DFT results

Y3LiNaTe2Se3 [No. 160] by r2SCAN+rVV10 -> cell volume per atom 26 A^3/atom
Sn23O44 [No. 12] by r²SCAN -> cell volume per atom 13 A^3/atom